First-principles data

| Compound | Symmetry | Functional | Result |
|---|---|---|---|
| Ni3Al | Pmmn | r²SCAN | mean net atomic charge of Ni from Bader analysis -0.67 e; mean net atomic charge of Al from Bader analysis 2.02 e |
| lithium gold iodide (LiAuI₃) | P-1, no. 2 | r²SCAN+rVV10 | mean net atomic charge of Li from Bader analysis 0.90 e; mean net atomic charge of Au from Bader analysis -0.03 e; mean net atomic charge of I from Bader analysis -0.29 e |
| calcium iridium boride (Ca₃Ir₂B) | C2/c, no. 15 | r²SCAN | mean net atomic charge of Ca from Bader analysis 1.34 e; mean net atomic charge of Ir from Bader analysis -1.96 e; mean net atomic charge of B from Bader analysis -0.09 e |
| cesium nickel chloride (Cs₂NiCl₆) | Fm-3m, no. 225 | r²SCAN+U+rVV10 | mean net atomic charge of Cs from Bader analysis 0.87 e; mean net atomic charge of Ni from Bader analysis 1.14 e; mean net atomic charge of Cl from Bader analysis -0.48 e |
| TlSO₂Cl | P2₁, no. 4 | r²SCAN+rVV10 | mean net atomic charge of Tl from Bader analysis 0.81 e; mean net atomic charge of S from Bader analysis 2.37 e; mean net atomic charge of Cl from Bader analysis -0.57 e; mean net atomic charge of O from Bader analysis -1.30 e |
| Ti3Ni2Au | P-3m1 | r²SCAN | mean net atomic charge of Ti from Bader analysis 1.24 e; mean net atomic charge of Ni from Bader analysis -1.09 e; mean net atomic charge of Au from Bader analysis -1.53 e |
| MgGa intermetallic | P4/mmm, no. 123 | r²SCAN | mean net atomic charge of Mg from Bader analysis 1.52 e; mean net atomic charge of Ga from Bader analysis -1.52 e |
| Zr₄RuCu₃ intermetallic | P4/mmm, no. 123 | r²SCAN | mean net atomic charge of Zr from Bader analysis 1.35 e; mean net atomic charge of Ru from Bader analysis -1.90 e; mean net atomic charge of Cu from Bader analysis -1.17 e |
| copper nickel sulfide (CuNiS₄) | C2/c, no. 15 | r²SCAN+rVV10 | mean net atomic charge of Cu from Bader analysis 0.65 e; mean net atomic charge of Ni from Bader analysis 0.62 e; mean net atomic charge of S from Bader analysis -0.32 e |
| cesium thallium antimonide (Cs₆TlSb₃) | P2₁/m, no. 11 | r²SCAN+rVV10 | mean net atomic charge of Cs from Bader analysis 0.67 e; mean net atomic charge of Tl from Bader analysis -0.09 e; mean net atomic charge of Sb from Bader analysis -1.31 e |
| strontium zinc indium germanide (Sr₂Zn₄In₃Ge) | P-4m2, no. 115 | r²SCAN | mean net atomic charge of Sr from Bader analysis 1.38 e; mean net atomic charge of Zn from Bader analysis -0.26 e; mean net atomic charge of In from Bader analysis -0.36 e; mean net atomic charge of Ge from Bader analysis -0.65 e |
| CsCl-type CuSc | - | r²SCAN | mean net atomic charge of Sc from Bader analysis 1.49 e; mean net atomic charge of Cu from Bader analysis -1.49 e |
| CrTa2O6 | P42/mnm | r²SCAN+U | mean net atomic charge of Cr from Bader analysis 1.77 e; mean net atomic charge of Ta from Bader analysis 2.94 e; mean net atomic charge of O from Bader analysis -1.28 e |
| thallium lead neptunium oxide (Tl₂PbNp₃O₁₂) | C2/m, no. 12 | r²SCAN+U | mean net atomic charge of Tl from Bader analysis 0.85 e; mean net atomic charge of Pb from Bader analysis 1.50 e; mean net atomic charge of Np from Bader analysis 2.93 e; mean net atomic charge of O from Bader analysis -1.00 e |
| LaZn₁₁ intermetallic | I4₁/amd, no. 141 | r²SCAN | mean net atomic charge of La from Bader analysis 1.43 e; mean net atomic charge of Zn from Bader analysis -0.13 e |
| Na4Sc3CrTe8 | R-3m | r²SCAN+rVV10 | mean net atomic charge of Na from Bader analysis 0.85 e; mean net atomic charge of Sc from Bader analysis 1.71 e; mean net atomic charge of Cr from Bader analysis 1.10 e; mean net atomic charge of Te from Bader analysis -1.20 e |